Calculated properties

r²SCAN run on Ti6Ni7Al16 in #225, (3 3 1) slab, no spin finished: surface energy γ = 2.00 J/m2
r²SCAN run on Y5Zr3N8 in #166 finished: total magnetic moment per atom = 0.00 μB/atom
Ziman's formula (on r2SCAN's electron-phonon coupling, with PBEsol's spin-orbit correction) run on ZrSiPo in #129, spin-orbit: if heavy finished: relative increase in electron-phonon resistivity with temperature at 300 K in r²SCAN (spin-orbit correction included, if any) = 0.380 % per K
r²SCAN run on scheelite-type YAsO4 finished: electronic contribution to the dielectric constant = 3.69, lowest optical phonon frequency at Γ = 157 cm^-1, maximum zone-center phonon frequency with LO-TO splitting = 892 cm^-1, average frequency of the IR-active modes = 227 cm^-1
HSE06 run on Ca3Al2P4 in #15 finished: calculated minimum direct band gap = 1.92 eV
r2SCAN+rVV10 run on ScGaTe3 in Cmc21 finished: lattice thermal conductivity κa at 300 K from r2SCAN BTE calculations = 5.70 W/m·K, κL along b at 300 K (r2SCAN, phonon BTE) = 0.75 W/m·K, lattice thermal conductivity along the c axis at 300 K (BTE, r2SCAN) = 3.56 W/m·K, phonon mean free path at 50% cumulative lattice thermal conductivity at 300 K (BTE, r2SCAN) = 53.9 nm, directionally averaged lattice thermal conductivity κl at 300 K for a monoisotopic composition (Peierls–Boltzmann equation, r2SCAN) = 3.39 W/m·K, four-phonon scattering fraction for heat-carrying modes at 300 K from the Boltzmann transport equation with r2SCAN = 8.5 %
the bands' velocities (r2SCAN, with PBEsol's spin-orbit correction) run on Ta8Mo in #139 finished: Drude plasma energy at the r2SCAN level, with any correction for the spin-orbit interaction = 6.35 eV
r2SCAN+rVV10 run on AgZn2AlTe4 in I-42m finished: ρ = 5.52 g cm⁻³, energy above the convex hull of competing phases = 5 meV per atom, cohesive energy = 3.00 eV atom⁻¹
PET-MAD run on Zn3BeTe4 in #121, temperature: 1200 finished: difference between the highest and lowest coefficients of linear thermal expansion along the lattice axes over 300–1200 K, from molecular dynamics with a universal machine-learning interatomic potential = 0.3 ppm/°C
r2SCAN+rVV10 run on ZnAl2GeN4 in #121, (1 0 2) slab finished: surface energy γ = 2.52 J/m2
Boltzmann equation in r2SCAN+rVV10, with Se's mass set to 32.1 run on Zn4SeS3 in #215, temperature: 300, mass of: Se, mass: 32.1 finished: coherence fraction κC/(κP + κC) at 300 K from r2SCAN BTE calculations with one element's mass modified = 1.20 %, 4-phonon to total scattering rate ratio τ_4ph⁻¹/τ_tot⁻¹ for heat-carrying modes with one element's mass rescaled (phonon BTE, r2SCAN, 300 K) = 23.4 %, κ-weighted median phonon MFP at 300 K with mass substitution on one element (Boltzmann transport, r2SCAN meta-GGA) = 311.6 nm, κL along a at 300 K (BTE, r2SCAN, one element's mass modified) = 32.79 W/m·K, b-direction κph at 300 K from the Peierls–Boltzmann equation at the r²SCAN level, with one element assigned a different atomic mass = 32.79 W/m·K, r²SCAN Boltzmann transport lattice thermal conductivity κ_lat along c at 300 K with an artificial mass for one element = 32.79 W/m·K
r²SCAN run on CaO2 in #139 finished: ρ = 3.32 g cm⁻³, energy above the convex hull of competing phases = 81 meV per atom, cohesive energy = 4.65 eV atom⁻¹ [experimental value: density 3.23 g/cm³]
r2SCAN+U run on V2O3F3 in #1 finished: maximum local moment m_max = 0.67 Bohr magnetons, net magnetization = 0.00 T, energetic preference for ferromagnetism over the lowest-lying alternative ordering = -5 meV per magnetic atom
r2SCAN+rVV10 run on LaAsP in #14 finished: total magnetic moment per atom = 0.00 μB/atom
Boltzmann equation in r2SCAN+rVV10 run on In6Se7 in P21/m finished: relative coherence contribution to the lattice thermal conductivity at 300 K (BTE, r2SCAN) = 42.27 %, average phonon broadening relative to mode frequency at 300 K from the BTE with the r2SCAN functional = 5.65 %
r²SCAN run on orthorhombic MgSiO3 perovskite finished: bulk elastic modulus = 257 GPa [experimental value: bulk modulus 260 GPa (perovskite, isothermal, approximate value)]